First-principles data

formula	space group	system	observed	method	result
As1 Ba1 Mn1 Sb1	Imm2	-	-	r2SCAN+rVV10	largest atomic moment 4.04 μB; magnetisation 0.00 T; lead of parallel spins over the best other order -396 meV per magnetic atom
Fe2 Mn1 Sn1	Cmcm	-	-	DFT (PBE)	density 8.40 g/cm³; energy above competing phases 80 meV/atom; cohesive energy 4.15 eV/atom; states at Fermi level 0.58 per eV per atom
Ca(ClO4)2	C2/m	-	Ca(ClO4)2 (Pbca): formation enthalpy = -747.8 kJ/mol (298 K)	r2SCAN meta-GGA	formation energy -0.67 eV/atom
NaAl(CO<sub>3</sub>)(OH)<sub>2</sub> (dihydroxyaluminum sodium carbonate)	Imma	-	-	HSE06 hybrid DFT	computed band gap 6.96 eV
F4 K2 Mn1 O1	P4/mmm	transition: Néel	-	r2SCAN+U fit to orders, mean field	mean-field Néel temperature by the fit to orders 462 K
Ca1 In4 Ir3	P4/mmm	-	-	r2SCAN meta-GGA	density 10.35 g/cm³; energy above competing phases 38 meV/atom; cohesive energy 4.48 eV/atom; states at Fermi level 0.42 per eV per atom
K1 O6 U1 V1	Cmme	-	-	r2SCANh	formation energy -2.92 eV/atom
Pb2MgWO6	C2/m	-	-	HSE06 hybrid DFT	computed least direct gap 3.63 eV
LiSbO<sub>3</sub> (lithium antimonate)	Pnna	-	-	r2SCAN meta-GGA	density 5.42 g/cm³; energy above competing phases -51 meV/atom; cohesive energy 4.38 eV/atom
LiMo2SbO8	C2/c	-	-	r2SCAN meta-GGA	density 5.09 g/cm³; energy above competing phases 4 meV/atom; cohesive energy 5.20 eV/atom
Li2NiCoO4	Imma	-	-	r2SCAN meta-GGA	density 5.01 g/cm³; cohesive energy 4.64 eV/atom; states at Fermi level 0.072 per eV per atom
Cr3 F9 K2	Cm	-	-	r2SCAN+U	computed band gap 0.22 eV
monoclinic NaOH	P21/m	-	-	r2SCAN meta-GGA	computed least direct gap 3.89 eV
Ca1 Cd1 H4 O8 Si2	P1	-	-	DFT (PBEsol)	computed band gap 3.79 eV
Cu1 I2 O2 Sr2	I4/mmm	-	-	r2SCAN+rVV10	formation energy -2.01 eV/atom
Ga1 Mo1 Nb5 Rh1	Pmm2	-	-	DFT (PBE)	magnetic moment 0.00 μB/atom